DFT results

Si(111) surface terminated by one H per top-layer Si, after replacement of 5.2 per nm² of the H by Cl, one impact of a neutral 25 eV Ar atom, incident along the normal, aimed at a point 0.1 Å from the highest Si atom, on a line that passes 0.10 Å from H 1.5 Å above the top and 0.10 Å from Si at the top, slab at 0 K, depths below the host's highest atom, negative above it by r²SCAN molecular dynamics (remark: one trajectory, not a mean) -> distance between the projectile and the closest atom at time 1.2 fs 2.96 angstrom, distance between the projectile and the closest atom at time 7.1 fs 2.32 angstrom, distance between the projectile and the closest atom at time 13 fs 1.75 angstrom, distance between the projectile and the closest atom at time 19 fs 1.34 angstrom, distance between the projectile and the closest atom at time 22.2 fs 1.26 angstrom, distance between the projectile and the closest atom at time 26.2 fs 1.90 angstrom
Ru-site Au in amorphous Ru$_{80}$P$_{20}$, mean over sites by RPBE on r²SCAN geometries (remark: the same calculation in r2SCAN missed its lab check; a learned potential made the glass; sites were chosen for an easy hop of the host's atom) -> ΔE$_{a}$ vs Ru self-diffusion, vacancy hop (barrier difference − binding) -0.76 eV
monoclinic HfO$_{2}$ with a fluorinated (001) face carrying bridging fluorine at an areal density of 7.6 nm⁻², O atom (in C2H5O; bonded to C, and to Hf of the surface) of reacted Si(OEt)4 (split into C6H15O3Si (on Hf and O) and C2H5O (on Hf)), coverage 0.95 per nm² by r²SCAN ΔSCF on r²SCAN+rVV10 geometries (remark: not checked against measurements; one of several forms of this termination; the surface is metastable, as it has a lower form; other products may be lower) -> O 1s core-level shift relative to O bonded to C and Si in gas-phase TEOS -1.12 eV, initial-state part of the O 1s shift (relative to O bonded to C and Si in gaseous Si(OEt)4) 0.66 eV, final-state (screening) part of the O 1s shift (relative to O bonded to C and Si in gaseous Si(OEt)4) -1.78 eV
the reaction Si(CH3)2(OC(CF3)(CHC(CF3)(O)))* → hfac* + Si(CH3)2* on Cu(111), hfac: hexafluoroacetylacetonate by r²SCAN+rVV10//rev-vdW-DF2 (remark: not checked against measurements) -> reaction energy relative to isolated adsorbed species, without coadsorbate interactions 0.77 eV